{"compound": "cubic Bi12GeO20", "space_group": "I23", "system": "substitutional Al impurity at the Ge site", "method": "r²SCAN with HSE06 band edges", "transition level ε(0/-1) measured from the VBM [eV]": 0.60, "transition level ε(0/-1) measured down from the CBM [eV]": 3.03}
{"compound": "orthorhombic Cr2FeNi", "space_group": "Cmm2", "method": "r²SCAN", "Cr 3d orbital occupancy per atom": 5.1, "Cr 3d-band center vs. E_F (occupied states) [eV]": -2.42, "Fe 3d orbital occupancy per atom": 6.7, "Fe 3d-band center vs. E_F (occupied states) [eV]": -2.89, "Ni 3d orbital occupancy per atom": 8.8, "Ni 3d-band center vs. E_F (occupied states) [eV]": -2.17}
{"compound": "tetragonal Hf2Ni2GaSb", "space_group": "I-42d", "method": "GW (G0W0@r²SCAN)", "calculated band gap [eV]": 0.68}
{"compound": "skutterudite IrSb3", "method": "revTPSS", "unit-cell parameter a [Å]": 9.279, "observed": "a = 9.253 Å (skutterudite, 298 K)"}